Hf2TiNi4Si4 in Immm
functional: r2SCAN
shear modulus: 118 GPa
Young's modulus: 292 GPa
Poisson ratio: 0.24
density: 8.37 g/cm³
hydrostatic bulk modulus: 186 GPa
universal anisotropy index: 0.07

Rb2PuCl5 in Pnma
functional: r2SCAN+rVV10
shear modulus: 12.0 GPa
Young's modulus: 30.5 GPa
Poisson ratio: 0.27
density: 4.25 g/cm³
hydrostatic bulk modulus: 21.5 GPa
universal anisotropy index: 0.63

Ba5LaS6 in C2/m
functional: r2SCAN+rVV10
shear modulus: 29.2 GPa
Young's modulus: 73.9 GPa
Poisson ratio: 0.26
density: 4.55 g/cm³
hydrostatic bulk modulus: 52.1 GPa
universal anisotropy index: 1.1

C12H8CdI2N4O in P21
functional: r2SCAN+rVV10
shear modulus: 4.0 GPa
Young's modulus: 10.8 GPa
Poisson ratio: 0.36
density: 2.49 g/cm³
hydrostatic bulk modulus: 12.2 GPa
universal anisotropy index: 6.1

Cu2AgSn4 in R-3m
functional: r2SCAN
shear modulus: 25.6 GPa
Young's modulus: 69.0 GPa
Poisson ratio: 0.35
density: 7.89 g/cm³
hydrostatic bulk modulus: 74.5 GPa
universal anisotropy index: 0.49

Rh4Zn2SnGe in P4/mmm
functional: r2SCAN
shear modulus: 70.6 GPa
Young's modulus: 190 GPa
Poisson ratio: 0.34
density: 10.7 g/cm³
hydrostatic bulk modulus: 199 GPa
universal anisotropy index: 1.1

La2Pt3P in Fmmm
functional: r2SCAN
shear modulus: 30.5 GPa
Young's modulus: 84.3 GPa
Poisson ratio: 0.38
density: 11.2 g/cm³
hydrostatic bulk modulus: 115 GPa
universal anisotropy index: 0.51

TiVIr6 in P4/mmm
functional: r2SCAN
shear modulus: 214 GPa
Young's modulus: 529 GPa
Poisson ratio: 0.24
density: 18.5 g/cm³
hydrostatic bulk modulus: 335 GPa
universal anisotropy index: 0.44

ordered CaMg0.75Zn0.25 in P4/mmm
functional: r2SCAN
shear modulus: 16.2 GPa
Young's modulus: 40.8 GPa
Poisson ratio: 0.26
density: 2.10 g/cm³
hydrostatic bulk modulus: 28.4 GPa
universal anisotropy index: 3.4

Ni2Nb9S6 in P-62m
functional: r2SCAN
shear modulus: 57.9 GPa
Young's modulus: 151 GPa
Poisson ratio: 0.30
density: 6.17 g/cm³
hydrostatic bulk modulus: 126 GPa
universal anisotropy index: 0.18

BaGdCuTe3 in Cmcm
functional: r2SCAN+rVV10
shear modulus: 20.1 GPa
Young's modulus: 51.9 GPa
Poisson ratio: 0.29
density: 6.57 g/cm³
hydrostatic bulk modulus: 40.9 GPa
universal anisotropy index: 2.0

BiSiTe3 in P-31m
functional: r2SCAN+rVV10
shear modulus: 12.6 GPa
Young's modulus: 32.0 GPa
Poisson ratio: 0.27
density: 6.11 g/cm³
hydrostatic bulk modulus: 20.6 GPa
universal anisotropy index: 2.2

ZrFeIr in Imma
functional: r2SCAN
shear modulus: 90.8 GPa
Young's modulus: 236 GPa
Poisson ratio: 0.30
density: 11.8 g/cm³
hydrostatic bulk modulus: 197 GPa
universal anisotropy index: 0.29

ZrGa2-type TiAl2
functional: r2SCAN
shear modulus: 89.8 GPa
Young's modulus: 215 GPa
Poisson ratio: 0.20
density: 3.59 g/cm³
hydrostatic bulk modulus: 118 GPa
universal anisotropy index: 0.15
expt.: TiAl2 (I41/amd): density = 3.512 g/cm³ (X-ray density)

YMg2Pd4Al in R-3m
functional: r2SCAN
shear modulus: 32.1 GPa
Young's modulus: 87.3 GPa
Poisson ratio: 0.36
density: 7.24 g/cm³
hydrostatic bulk modulus: 103 GPa
universal anisotropy index: 0.80

ordered Ba0.3Ca0.7 in C2/m
functional: r2SCAN
shear modulus: 7.5 GPa
Young's modulus: 19.0 GPa
Poisson ratio: 0.27
density: 2.34 g/cm³
hydrostatic bulk modulus: 13.5 GPa
universal anisotropy index: 4.4

Y3FeSi3 in C2/m
functional: r2SCAN
shear modulus: 68.0 GPa
Young's modulus: 164 GPa
Poisson ratio: 0.20
density: 4.80 g/cm³
hydrostatic bulk modulus: 91.9 GPa
universal anisotropy index: 0.14

Mg2NiCu5 in P4/mmm
functional: r2SCAN
shear modulus: 44.3 GPa
Young's modulus: 118 GPa
Poisson ratio: 0.33
density: 6.95 g/cm³
hydrostatic bulk modulus: 118 GPa
universal anisotropy index: 2.6

BaNp(PO4)2 in C2/c
functional: r2SCAN
shear modulus: 30.4 GPa
Young's modulus: 80.7 GPa
Poisson ratio: 0.33
density: 5.94 g/cm³
hydrostatic bulk modulus: 77.0 GPa
universal anisotropy index: 2.5

Sb2O2(CO3) in Cm
functional: r2SCAN+rVV10
shear modulus: 19.9 GPa
Young's modulus: 49.7 GPa
Poisson ratio: 0.25
density: 4.94 g/cm³
hydrostatic bulk modulus: 26.4 GPa
universal anisotropy index: 2.9

ZrMnIr in Imma
functional: r2SCAN
shear modulus: 96.4 GPa
Young's modulus: 245 GPa
Poisson ratio: 0.27
density: 11.5 g/cm³
hydrostatic bulk modulus: 180 GPa
universal anisotropy index: 0.33

Sc4MgRu in P4/mmm
functional: r2SCAN
shear modulus: 38.9 GPa
Young's modulus: 97.9 GPa
Poisson ratio: 0.26
density: 3.89 g/cm³
hydrostatic bulk modulus: 65.4 GPa
universal anisotropy index: 0.73

K2VO(P2O7) in P4bm
functional: r2SCAN+U
shear modulus: 33.3 GPa
Young's modulus: 83.3 GPa
Poisson ratio: 0.25
density: 2.85 g/cm³
hydrostatic bulk modulus: 42.5 GPa
universal anisotropy index: 2.6

C4H4CdN4O6 in P21/c
functional: r2SCAN+rVV10
shear modulus: 5.8 GPa
Young's modulus: 16.1 GPa
Poisson ratio: 0.39
density: 2.56 g/cm³
hydrostatic bulk modulus: 23.1 GPa
universal anisotropy index: 5.1

Ag2NiRhO4 in P2/m
functional: r2SCAN+U
shear modulus: 38.2 GPa
Young's modulus: 105 GPa
Poisson ratio: 0.38
density: 7.46 g/cm³
hydrostatic bulk modulus: 141 GPa
universal anisotropy index: 4.6

Ag2Nb4O7(SeO3)4 in P-1
functional: r2SCAN
shear modulus: 33.7 GPa
Young's modulus: 85.9 GPa
Poisson ratio: 0.28
density: 4.77 g/cm³
hydrostatic bulk modulus: 58.0 GPa
universal anisotropy index: 1.5

Mg30MnVO32 in P4/mmm
functional: r2SCAN+U
shear modulus: 131 GPa
Young's modulus: 311 GPa
Poisson ratio: 0.19
density: 3.72 g/cm³
hydrostatic bulk modulus: 167 GPa
universal anisotropy index: 0.12

Ti3FeIr2Ga2Al in Amm2
functional: r2SCAN
shear modulus: 85.6 GPa
Young's modulus: 221 GPa
Poisson ratio: 0.29
density: 9.41 g/cm³
hydrostatic bulk modulus: 175 GPa
universal anisotropy index: 0.06

Sc8Ge3Te4Se in R-3m
functional: r2SCAN
shear modulus: 48.3 GPa
Young's modulus: 119 GPa
Poisson ratio: 0.23
density: 5.21 g/cm³
hydrostatic bulk modulus: 73.5 GPa
universal anisotropy index: 0.40

V2PdPt in Cmmm
functional: r2SCAN
shear modulus: 101 GPa
Young's modulus: 258 GPa
Poisson ratio: 0.28
density: 11.8 g/cm³
hydrostatic bulk modulus: 191 GPa
universal anisotropy index: 1.5

BaSr2F7 in C2/m
functional: r2SCAN
shear modulus: 20.2 GPa
Young's modulus: 54.4 GPa
Poisson ratio: 0.35
density: 4.19 g/cm³
hydrostatic bulk modulus: 59.4 GPa
universal anisotropy index: 1.8

BaGa2O4 in Cc
functional: r2SCAN
shear modulus: 18.2 GPa
Young's modulus: 47.8 GPa
Poisson ratio: 0.32
density: 4.97 g/cm³
hydrostatic bulk modulus: 29.9 GPa
universal anisotropy index: 8.4